Computed values

P63/mmc AlTi4N3(0001) on P-1 HfZrO4(001) [baddeleyite (001)] by r2SCAN+rVV10 with HSE06 band edges (remark: this method failed a lab check: a barrier's change between two metals on one substrate) → electron barrier 1.08 eV, hole barrier 4.29 eV
KNb0.75Sb0.25O3/BaTiO3 heterojunction, pseudomorphic on SrTiO3(001) by a dielectric-dependent hybrid + spin-orbit coupling → hole barrier from the first layer into the second -0.685 eV, calculated first layer's gap 3.339 eV, calculated second layer's gap 3.203 eV
interface between Mo3Si and Si (100), with segregated W by DFT (r2SCAN) → interface energy 1.52 J/m²
rutile RuO2 (100)/tetragonal MgAs4 (100) junction by r2SCAN+rVV10 (remark: this method failed a lab check: work of separation) → work of separation 1.32 J/m²
tetragonal SrGa4 (112) contact on tetragonal Sr2ZnN2 (001) by r2SCAN+rVV10 with HSE06 band edges (remark: this method failed a lab check: a barrier's change between two metals on one substrate) → electron barrier 0.62 eV, hole barrier 1.00 eV
cubic LaAlO3 (110)/pyrochlore Ca2Nb2O7 (110) junction by r2SCAN+rVV10 → work of separation 0.95 J/m², shortest distance across 1.97 Å, interface dipole 0.99 eV
SrTiO3/YScO3 heterojunction, pseudomorphic on YScO3(001) by a dielectric-dependent hybrid + spin-orbit coupling → hole barrier from the first layer into the second 0.301 eV, calculated first layer's gap 3.429 eV, calculated second layer's gap 6.718 eV
TiSi(111)/Si(001) interface with interstitial O, 1.12×10¹⁴ atoms/cm² by DFT (r2SCAN) (remark: another sort of site lies lower; an idealized interface; this method failed its lab check) → energy relative to the main interface site (as an interstitial, in the interior of Si) 0.79 eV, energy relative to the main interface site (as an interstitial, in the interface) 0.00 eV, energy relative to the main interface site (in place of Si, in the interface) -0.37 eV, energy relative to the main interface site (in place of Si, in the interior of TiSi) 1.68 eV, energy relative to the main interface site (as an interstitial, in the interior of TiSi) 1.99 eV
monoclinic Nb2O5 (100)/cubic Ir (111) junction by r2SCAN+rVV10 (remark: it rests on a soft mode; an idealized interface; this method failed its lab check) → inverse interface capacitance with relaxed ions 0.4 m²/F, added equivalent oxide thickness with relaxed ions 0.1 Å
Pb (111) coating on rutile-structured MgF2 (110) by r2SCAN+rVV10 (remark: this method failed a lab check: a work of adhesion's change between two substrates) → work of separation 0.33 J/m², work of adhesion (at most twice the metal's surface energy) 0.33 J/m², contact angle 107 degrees
Ca (001) coating on V-terminated 211 MAX-structured V2AlC (0001) by r2SCAN+rVV10 → work of separation 2.14 J/m², work of adhesion (at most twice the metal's surface energy) 1.10 J/m², contact angle 0 degrees, spacing 2.72 Å
hexagonal WSe2 (0001)/rock-salt MgO (100) heterojunction by r2SCAN+rVV10 with HSE06 band edges → valence offset (film less substrate) 0.94 eV, conduction offset (film less substrate) -4.33 eV